DFT results

compound	symmetry	system	functional	surface energy γ [J/m^2]
orthorhombic Lu₃Co₂Si₃	Cmcm	(0 2 1) facet	r²SCAN	1.66
orthorhombic Ti₂VPt₅	Ibam	(0 1 1) facet	r²SCAN	2.19